{"compound": "cubic YPd6Pb", "space_group": "Fm-3m, no. 225", "method": "DFT-PBEsol", "E_form [eV/atom]": -0.6}
{"compound": "orthorhombic KCdI3", "space_group": "Cmcm, no. 63", "method": "vdW-DF3-opt2", "E_form [eV/atom]": -0.9}
{"compound": "monoclinic NaAsF6", "space_group": "C2, no. 5", "method": "DFT-r2SCAN", "E_form [eV/atom]": -2.5}
{"compound": "tetragonal Fr2Ba2AsP", "space_group": "P4mm, no. 99", "method": "r2SCAN+rVV10", "E_form [eV/atom]": -0.9}